{"compound": "Co2PtNiAlSi", "space_group": "I212121, orthorhombic", "system": "under biaxial strain of -1.5% in the (100) plane", "method": "LAK", "density of states within about 0.4 eV of the Fermi energy [states/eV per atom]": 0.745}
{"compound": "NbSn2PtTe8", "space_group": "P2/m, monoclinic", "method": "optPBE-vdW", "density of states within about 0.4 eV of the Fermi energy [states/eV per atom]": 0.635}
{"compound": "TiAuInGa", "space_group": "Pmmm, orthorhombic", "method": "HISS", "density of states within about 0.4 eV of the Fermi energy [states/eV per atom]": 0.391, "highest Γ-point phonon frequency of the simulation cell [1/cm]": 251.5, "ΔE_mix vs. P4/mmm TiAuIn2 and P4/mmm TiAuGa2 [meV per atom]": 27.75}
{"compound": "Mg2NbPb", "space_group": "C2/m, monoclinic", "method": "r2SCAN+SOC", "density of states within about 0.4 eV of the Fermi energy [states/eV per atom]": 0.584}